compound	space group	system	method	remark	result
Na2MnSiSe4	P-4	neutral manganese vacancy (site 2 of 2), calculated in a cell of 32 atoms	r2SCAN+rVV10	-	net μ_spin per cell 5 μ_B; max. atomic spin moment m_s 4.472 μ_B
SnSi11	P31m	neutral interstitial silicon, 36-atom supercell, Sn-rich conditions	MACE-MPA-0 (machine-learned potential)	-	E_form 2.23 eV
LaYRh2Ge4	C2/m	tin substitutional on germanium (site 2 of 3), 1 out of 16	DFT-r2SCAN	doubtful: a label or description may not fit the structure that was computed	length of lattice vector a 16.76 Å
Pt2NiAl4	R-3m	(10-10) surface, 4.8 Å film	vdW-DF3-opt2	-	density of states within about 0.2 eV of the Fermi energy 0.436 states/eV per atom
Fe5Co4	I4/mmm	(100) surface, 8.4 Å film	PBEsol+DMFT	-	calculated bandgap 0.00 eV
CsCu5Se3(100) surface	Pmma	t_film = 5.0 Å	SevenNet-l3i5 (machine-learned potential)	-	surface energy σ 0.27 J/m²
ZrTi3Au4	P4mm	niobium substitutional on zirconium, 1 out of 4	DFT-r2SCAN	-	density of states within about 0.4 eV of the Fermi energy 0.540 states/eV per atom
Fe5Sn	P-3m1	neutral Sn-on-Fe antisite (next to 8 Fe and 3 Sn), 36-atom cell	DFT-r2SCAN	-	density of states within about 0.4 eV of the Fermi energy 0.526 states/eV per atom; spin polarization near E_F -31.44 %; max. atomic spin moment m_s 2.703 μ_B
Sr8Ag	I4/mmm	-	MACE-MPA-0 (machine-learned potential)	-	VRH shear modulus G 4.56 GPa; E_Hill 12.08 GPa; single-crystal elastic constant C11 11.42 GPa; single-crystal elastic constant C12 10.79 GPa; single-crystal elastic constant C13 10.54 GPa; single-crystal elastic constant C33 20.65 GPa
GaAl6N3P4	R3m	neutral aluminum vacancy (site 1 of 6), calculated in a cell of 42 atoms	HISS	doubtful	net μ_spin per cell 0.111 μ_B; max. atomic spin moment m_s 0.062 μ_B
CrTi2ZrN4	P4/mmm	neutral zirconium vacancy, 32-atom simulation cell, with respect to the elemental phases	DFT-PBEsol	-	E_form 4.54 eV
Ga5AlNP5	Pm	neutral lithium interstitial, 24-atom simulation cell, with respect to the elemental phases	vdW-DF3-opt2	doubtful: it includes the strain energy of another functional's geometry	E_form 0.05 eV
V4CrCo(110) surface	P4/mmm	t_film = 8.2 Å	DFT-PBEsol	-	work function 4.69 eV
BaUSi2O8	Cmcm	neutral oxygen vacancy (site 2 of 5), 24-atom simulation cell, with respect to the elemental phases	DFT-PBEsol	-	E_form 4.46 eV
Au6Ag5Cu(001) surface	Immm	t_film = 12.1 Å	DFT-r2SCAN	-	work function 4.56 eV
LaY3Sc4O12	Pm	lead substitutional on scandium (site 2 of 2), 1 out of 8	DFT-HSE06	-	calculated widest band gap in the vicinity of the Fermi level 2.197 eV; calculated HOMO-LUMO gap 0.792 eV; net μ_spin per cell 1 μ_B; max. atomic spin moment m_s 0.221 μ_B
Na4Al2Sc2Te5Se3	Cm	-	PET-OMat-S (machine-learned potential)	-	VRH shear modulus G 19.28 GPa; E_Hill 48.63 GPa; highest zone-center phonon frequency of the computed cell 298.6 cm^-1; enthalpy of mixing ΔH_mix from the P2/m end members Na2AlScTe4 and Na2AlScSe4 17.48 meV per atom; isotropic Poisson ratio (VRH) 0.261; longitudinal sound speed in the polycrystalline material 3.710 km/s
Zr4PtCu	P4/mmm	-	DFT (LDA)	-	density of states within about 0.4 eV of the Fermi energy 0.744 states/eV per atom
Mg3NbIr4	P4/mmm	Pb substituting for Mg (site 3 of 3), 1 in 12	MS1	doubtful: it includes the strain energy of another functional's geometry	energy of substitution 1.51 eV
Ba3SrPo4	Pm-3m	-	DFT-HSE06	-	ΔE_f -1.79 eV per atom
Ni2CuIn2(10-10) surface	P-3m1	t_film = 3.6 Å	DFT-PBEsol	-	surface energy σ 1.58 J/m²
FeCuO3	R-3	neutral oxygen vacancy, calculated in a cell of 40 atoms	DFT-r2SCAN	not the ground state	average outward relaxation of the first-neighbor shell around the defect 0.036 Å; largest displacement of a host atom 0.171 Å
Ca2Pt2In(100) surface	C2/c	t_film = 9.7 Å	DFT-HSE06	-	work function 3.25 eV
TaNb3P4	Cm	-	PET-OMAD-S (machine-learned potential)	-	volume per atom 14.9 A^3/atom
MgBiS2Br(100) surface	C2/m	t_film = 12.6 Å	HISS	-	calculated E_g^dir 2.400 eV
Cd5S4Se	R-3m	(11-20) surface, 3.8 Å film	DFT-r2SCAN	-	calculated E_g^dir 1.376 eV
titanium orthosilicate	P-421m	-	DFT-HSE06	-	calculated E_g^dir 3.399 eV; directionally averaged hole effective mass (harmonic mean) 1.823 m0
scandium thiophosphate	P-1	two-dimensional (2D) nanosheet, number of layers: 1	HSE06+D3	-	calculated E_g^dir 3.187 eV; directionally averaged hole effective mass (harmonic mean) 1.560 m0
TaSn2SSe5	Cm	two-dimensional (2D) nanosheet, 2L	rev-vdW-DF2	-	density of states within about 0.2 eV of the Fermi energy 0.188 states/eV per atom
Au4In	I4/m	-	DFT-r2SCAN	-	volume per atom 18.2 A^3/atom
La3Rh2PtSn3	P31m	neutral Pt-on-Rh antisite, 27-atom cell, from the pure elements	DFT-HSE06	doubtful: it includes the strain energy of another functional's geometry	E_form -0.75 eV
CaZn2GaAl	I-4m2	Cd substituting for Zn, 1 in 10	DFT-r2SCAN	-	density of states within about 0.4 eV of the Fermi energy 0.326 states/eV per atom